## ZnFe3O4 [C2/c]
PBE+U results
mass density: 5.82 g/cc

## NiPdTe2 [P-3m1]
r2SCAN+rVV10 results
mass density: 8.83 g/cc
E_compound − E_competing phases: 38 meV atom⁻¹
cohesive energy: 3.85 eV per atom
total density of states (TDOS) at EF: 0.57 per eV per atom

## VCrP [P4/nmm]
PBE results
mass density: 6.04 g/cc
E_compound − E_competing phases: 25 meV atom⁻¹
cohesive energy: 4.95 eV per atom
total density of states (TDOS) at EF: 0.70 per eV per atom

## CaCo2P2 [I4/mmm], no spin
PBE results
mass density: 4.85 g/cc
cohesive energy: 4.63 eV per atom
total density of states (TDOS) at EF: 1.03 per eV per atom

## rock-salt lithium hydride
r2SCAN results
mass density: 0.82 g/cc
cohesive energy: 2.42 eV per atom
measured: density 0.772 g/cm³, cohesive energy 467.56 kJ/mol (standard enthalpy of atomisation at 298 K)

## TaNbCN [R3m], non-spin-polarized
r2SCAN results
mass density: 11.26 g/cc
cohesive energy: 7.60 eV per atom
total density of states (TDOS) at EF: 0.46 per eV per atom

## TmOBr [P4/nmm]
PBE results
mass density: 6.45 g/cc
E_compound − E_competing phases: 8 meV atom⁻¹

## Fe3CoAs4 [P2_1/m]
r2SCAN results
mass density: 7.97 g/cc
E_compound − E_competing phases: 63 meV atom⁻¹
cohesive energy: 3.89 eV per atom
total density of states (TDOS) at EF: 0.26 per eV per atom

## Li2O [Fm-3m]
r2SCAN results
mass density: 2.08 g/cc
cohesive energy: 3.98 eV per atom
measured: density 2010 kg/m³, or 2.01 g/cm³ (298 K, theoretical density), cohesive energy 1168 kJ/mol, or 4.035 eV per atom (atomization energy of the solid, per formula unit)

## Ti2Ni2Be15 [R-3m]
r2SCAN results
mass density: 3.37 g/cc
E_compound − E_competing phases: 19 meV atom⁻¹
cohesive energy: 4.24 eV per atom
total density of states (TDOS) at EF: 0.32 per eV per atom

## ZrTiSi [P4/nmm]
r2SCAN results
mass density: 5.22 g/cc
total density of states (TDOS) at EF: 0.553 per eV per atom

## CsCr2NS2 [Pmm2]
r2SCAN results
mass density: 4.50 g/cc
E_compound − E_competing phases: 90 meV atom⁻¹
cohesive energy: 4.06 eV per atom

## LiRe4O12 [I4/mmm]
r2SCAN results
mass density: 7.66 g/cc
E_compound − E_competing phases: 27 meV atom⁻¹
cohesive energy: 5.67 eV per atom
total density of states (TDOS) at EF: 0.27 per eV per atom

## BaSbO2Cl [Cmcm]
optB86b-vdW results
mass density: 5.24 g/cc
E_compound − E_competing phases: -79 meV atom⁻¹

## MgFe3B8O16 [C2]
r2SCAN+U results
mass density: 3.93 g/cc
E_compound − E_competing phases: 31 meV atom⁻¹

## ScZrN2 [I41/amd]
r2SCAN results
mass density: 5.83 g/cc
cohesive energy: 6.93 eV per atom
total density of states (TDOS) at EF: 0.242 per eV per atom

## Sr2TiReO6 [P4/nbm]
r2SCAN results
mass density: 6.88 g/cc
E_compound − E_competing phases: 22 meV atom⁻¹
cohesive energy: 6.18 eV per atom

## HgPt2I6 [I4/mcm]
r2SCAN+rVV10 results
mass density: 6.14 g/cc
cohesive energy: 2.55 eV per atom

## LuPtIn [P-62m], non-spin-polarized
r2SCAN results
mass density: 12.93 g/cc
cohesive energy: 5.22 eV per atom
total density of states (TDOS) at EF: 0.67 per eV per atom

## Ba5PdHgPb [Fmmm]
r2SCAN results
mass density: 6.15 g/cc
cohesive energy: 2.75 eV per atom

## BaBe2N2 [I4/mcm]
r2SCAN results
mass density: 4.53 g/cc
E_compound − E_competing phases: -109 meV atom⁻¹
cohesive energy: 4.99 eV per atom

## magnesium metaborate [C2/c]
r2SCAN results
mass density: 2.69 g/cc
cohesive energy: 6.30 eV per atom

## Li2Pd2O5 [P2_1/m]
r2SCAN results
mass density: 5.24 g/cc
cohesive energy: 3.79 eV per atom

## KYO2 [R-3m]
r2SCAN results
mass density: 4.15 g/cc
E_compound − E_competing phases: -141 meV atom⁻¹
cohesive energy: 5.68 eV per atom

## IrO(OH) [Pmn21]
r2SCAN+D4 results
mass density: 11.15 g/cc
E_compound − E_competing phases: 110 meV atom⁻¹

## NaLi4Ba [P6_3mc]
r2SCAN results
mass density: 1.66 g/cc
E_compound − E_competing phases: 23 meV atom⁻¹
cohesive energy: 1.56 eV per atom
total density of states (TDOS) at EF: 0.62 per eV per atom

## KPo [P63/mmc]
r2SCAN+rVV10 results
mass density: 4.67 g/cc
E_compound − E_competing phases: 38 meV atom⁻¹
cohesive energy: 2.53 eV per atom
total density of states (TDOS) at EF: 0.57 per eV per atom

## CoAlB [P4/nmm]
r2SCAN results
mass density: 5.28 g/cc
E_compound − E_competing phases: 157 meV atom⁻¹
cohesive energy: 5.04 eV per atom
total density of states (TDOS) at EF: 0.34 per eV per atom

## clinopyroxene NaGe2VO6
r2SCAN+rVV10 results
mass density: 4.60 g/cc
E_compound − E_competing phases: 0 meV atom⁻¹
cohesive energy: 5.27 eV per atom

## Cs3LiBS4 [C2/m]
r2SCAN results
mass density: 2.94 g/cc
E_compound − E_competing phases: 52 meV atom⁻¹
cohesive energy: 3.59 eV per atom

## Ba6Zn5Al2Si7 [P3m1]
r2SCAN results
mass density: 4.41 g/cc
E_compound − E_competing phases: 73 meV atom⁻¹
cohesive energy: 3.34 eV per atom
total density of states (TDOS) at EF: 0.48 per eV per atom

## β-MnO2 [P42/mnm]
r2SCAN+U+rVV10 results
mass density: 5.25 g/cc
measured: density 5.03 g/cm³ (β)